Computed values

## freestanding (001)-oriented HfO₂ thin film 6 cation layers thick, cut from the ferroelectric orthorhombic Pca2_1 phase, polar axis c, 1×2 cell, with 2 × (OH⁻ added on the positive face and H⁺ added on the negative face), doped with 1 Al for Hf and 1 F for O per 52 Å² cell, dopants in the middle layers
PBEsol on r²SCAN+rVV10 geometries results
remark: not checked against measurements
solution energy (taking up corundum and HF and giving off monoclinic HfO2 and H2O): 0.042 eV per Al